Computed values

crystal & symmetry & case & functional & result \\
\hline
A15 Mo3Ir & - & substitutional lead impurity at the iridium site, 12.5% Pb & DFT (r2SCAN) & lattice constant a 4.991 Å; mean distance from the doped site to its 12 nearest neighbours 2.854 Å; change in volume per atom 1.420 % \\
TiCoGe2 & No. 129 & - & DFT (r2SCAN) & lattice constant a 3.704 Å; lattice constant c 8.348 Å \\
chalcopyrite zinc tin phosphide & - & substitutional sulfur impurity at the phosphorus site, 1 in 16 & DFT (r2SCAN) & lattice constant a 5.666 Å; lattice constant c 11.35 Å; mean distance from the doped site to its 4 nearest neighbours 2.524 Å; change in volume per atom 0.747 % \\
In2Te3 & - & Sn substituting for In (site 1 of 2) in a sheet, 1 in 14 & DFT-PBEsol & lattice constant a 4.206 Å; lattice constant b 4.261 Å; height between the outermost atoms 7.299 Å; mean distance from the doped site to its 4 nearest neighbours 2.942 Å; change in area per atom -1.174 % \\
Pd3Ag & No. 65 & - & DFT (r2SCAN) & lattice constant a 5.548 Å; lattice constant b 8.032 Å; lattice constant c 2.770 Å \\
HfSnTe4 & Cmc21 & Sb substituting for Te (site 4 of 4), 1 in 24 & r²SCAN+D3(BJ) & lattice constant a 4.026 Å; lattice constant b 16.45 Å; lattice constant c 11.44 Å; mean distance from the doped site to its 3 nearest neighbours 2.914 Å; change in volume per atom -0.679 % \\
Mg3CdZn2S6 & No. 160 & - & DFT (r2SCAN) & lattice constant a 3.961 Å; lattice constant c 58.44 Å \\
potassium lutetium tungstate & No. 15 & substitutional zirconium impurity at the lutetium site, 1 in 4 & DFT (r2SCAN) & lattice constant a 10.62 Å; lattice constant b 10.26 Å; lattice constant c 7.357 Å; mean distance from the doped site to its 6 nearest neighbours 2.147 Å; change in volume per atom -1.550 % \\